crystal  space group  case  functional  result
4H-carborundum  P6_3mc, #186  +1.6% (0001) biaxial strain  GFN1-xTB (tight binding)  energy relative to the unstrained cell 8.616 meV/atom; mean in-plane stress, positive in tension 7.438 GPa
BC2P  P222_1, #17  uniaxial strain ε = -3.6% along [100]  PBE  energy relative to the unstrained cell 17.14 meV/atom; uniaxial stress, positive in tension -17.93 GPa
Cu2PbSnTe4  I-4, #82  +0.8% (100) biaxial strain  SevenNet-0 (machine-learned potential)  energy relative to the unstrained cell 0.326 meV/atom; mean in-plane stress, positive in tension 0.197 GPa
rutile NiF2  P42/mnm  +1.6% biaxial strain in the (001) plane, other dimensions held  PET-OMat-S (machine-learned potential)  energy relative to the unstrained cell 4.124 meV/atom; mean in-plane stress, positive in tension 3.436 GPa
orthorhombic dinickel germanide  -  shear strain of +6.75% between the [010] and [001] directions  PET-OMat-S (machine-learned potential)  energy relative to the unstrained cell 7.554 meV/atom; shear stress 2.962 GPa
silicon dioxide  P6_222, #180  uniaxial strain ε = -1.5% along [0001]  non-SCC DFTB (tight binding)  energy relative to the unstrained cell 0.884 meV/atom; uniaxial stress, positive in tension -1.411 GPa
open-framework elemental silicon (Si24)  Cmcm, #63  uniaxial strain ε = -1.2% along [010]  MACE-MPA-0 (machine-learned potential)  energy relative to the unstrained cell 1.501 meV/atom; uniaxial stress, positive in tension -1.845 GPa
ordered Ge0.75Sn0.25  P-3m1, #164  -0.8% (0001) biaxial strain  GFN1-xTB (tight binding)  energy relative to the unstrained cell 1.083 meV/atom; mean in-plane stress, positive in tension -0.794 GPa
ordered Sn0.125Si0.375Ge0.5  P-43m, #215  -0.75% (111) biaxial strain  GFN1-xTB (tight binding)  energy relative to the unstrained cell 1.165 meV/atom; mean in-plane stress, positive in tension -1.047 GPa
HfSSe  -  2D sheet, in-plane strain: -1%, biaxial  LDA  energy relative to the unstrained cell 2.938 meV/atom; mean in-plane stress, positive in tension -1.017 N/m
ordered Si0.5Ge0.5  R3m, #160  under biaxial strain of +1% in the (0001) plane, other dimensions fixed  PBE  energy relative to the unstrained cell 2.557 meV/atom; mean in-plane stress, positive in tension 1.843 GPa
Co3NiGe4  R3, #146  under biaxial strain of +1.6% in the (0001) plane, other dimensions fixed  LDA  energy relative to the unstrained cell 7.350 meV/atom; mean in-plane stress, positive in tension 5.909 GPa
wurtzite indium(III) arsenide  -  shear strain of +0.75% between the [1-100] and [11-20] directions  r2SCAN  energy relative to the unstrained cell 0.144 meV/atom; shear stress 0.213 GPa
molybdenum(IV) sulfide  -  2D sheet, +3% uniaxial strain along the shortest lattice vector, other dimensions fixed  revPBE  energy relative to the unstrained cell 9.600 meV/atom; uniaxial stress, positive in tension 3.427 N/m
Li2VCrO4  C2/m, #12  uniaxial strain ε = -1.5% along [001]  PET-OMat-S (machine-learned potential)  energy relative to the unstrained cell 1.445 meV/atom; uniaxial stress, positive in tension -3.329 GPa
In4Ga4P5As3  Cm, #8  uniaxial strain ε = -0.8% along [010]  PBE  energy relative to the unstrained cell 0.504 meV/atom; uniaxial stress, positive in tension -0.768 GPa
LiMgPt4  P-6, #174  +1.2% (0001) biaxial strain  MACE-MPA-0 (machine-learned potential)  energy relative to the unstrained cell 4.010 meV/atom; mean in-plane stress, positive in tension 3.392 GPa
Fe2CoPtNi8  Amm2, #38  uniaxial strain ε = -1.2% along [001]  PET-OMat-S (machine-learned potential)  energy relative to the unstrained cell 1.286 meV/atom; uniaxial stress, positive in tension -3.103 GPa
CdMg5Te6  C2  -1% uniaxial strain along [010]  PET-MAD-S 1.6 (machine-learned potential)  energy relative to the unstrained cell 0.493 meV/atom; uniaxial stress, positive in tension -0.613 GPa
pyrochlore Y2Hf2O7  Fd-3m  -3% biaxial strain in the (001) plane, other dimensions held  MACE-MPA-0+D3(BJ) (machine-learned potential)  energy relative to the unstrained cell 36.26 meV/atom; mean in-plane stress, positive in tension -15.93 GPa
ScInAl2O6  R3  -2% biaxial strain in the (11-20) plane  MACE-MPA-0 (machine-learned potential)  energy relative to the unstrained cell 8.039 meV/atom; mean in-plane stress, positive in tension -6.432 GPa
anatase TiO2  I41/amd  -2% biaxial strain in the (110) plane  r2SCAN+rVV10  energy relative to the unstrained cell 7.151 meV/atom; mean in-plane stress, positive in tension -4.634 GPa
lanthanum yttriate  P3m1, #156  +0.75% (10-10) biaxial strain  PBE  energy relative to the unstrained cell 0.301 meV/atom; mean in-plane stress, positive in tension 0.520 GPa
thallous iodide  -  2D sheet, in-plane strain: +3%, biaxial  r2SCAN  energy relative to the unstrained cell 8.783 meV/atom; mean in-plane stress, positive in tension 0.708 N/m